Bi8Te3 (R-3m)
functional: r2SCAN meta-GGA
computed band gap: 0.00 eV

CaSn(BO3)2 (R-3)
functional: Boltzmann equation in the hybrid HSE06
share of the lattice thermal conductivity that is tunnelling between modes at 300 K by the Boltzmann equation in HSE06: 2.25 %
ratio of the best direction's lattice thermal conductivity to the worst's at 300 K by the Boltzmann equation in HSE06: 1.76
lattice thermal conductivity in its worst direction at 300 K by the Boltzmann equation in HSE06: 7.21 W/(m K)
mean width of the phonons, as a share of their frequency, in HSE06 at 300 K: 1.2 %
mean lattice thermal conductivity at 300 K by the Boltzmann equation in HSE06: 10.84 W/(m K)

ZnTi4N3 (P63/mmc)
functional: r²SCAN+DMFT at 600 K with no U on the anions, paramagnetic, from the conductivity under 0.5 eV
plasma energy of the conductivity under 0.5 eV by DMFT: 3.99 eV

LuHf4N5 (R-3m)
functional: r2SCAN meta-GGA
bulk modulus: 263 GPa

Mg2ZnTe3 (Cc)
functional: r2SCAN meta-GGA
density: 4.30 g/cm³
energy above competing phases: 13 meV/atom
cohesive energy: 2.83 eV/atom

Mg3SnO (Pm-3m), (211) surface
functional: r2SCAN meta-GGA
ionization potential: 3.48 eV

zirconium triselenide (ZrSe3) (P2_1/m, No. 11)
functional: rev-vdW-DF2
density: 5.71 g/cm³
energy above competing phases: -55 meV/atom

SrNi2Si2N (I4/mmm, No. 139)
functional: anisotropic Eliashberg theory in r²SCAN
superconducting temperature by anisotropic Eliashberg theory in r2SCAN, with any correction for spin-orbit coupling: 0.0 K

AgHg2InSe4 (I-42m, No. 121)
functional: HSE06 hybrid DFT
computed least direct gap: 0.36 eV
computed band gap with spin-orbit coupling: 0.27 eV

trirutile copper(II) tantalate
functional: r²SCAN+U
density: 8.46 g/cm³
energy above competing phases: 34 meV/atom

TaV2C (P4/nmm, No. 129)
functional: r2SCAN meta-GGA
logarithmic mean energy of the phonons that couple in r2SCAN: 22.1 meV
London penetration depth without defects in r2SCAN: 66 nm
coherence length without defects in r2SCAN: 31 nm
spread of the superconducting gap over the Fermi surface in r2SCAN: 59 %
product of λ and the phonons' mean square energy in r2SCAN: 592 meV²

Zr4N5 (C2/m, No. 12)
functional: linear response in r²SCAN
electron-phonon coupling λ: 0.67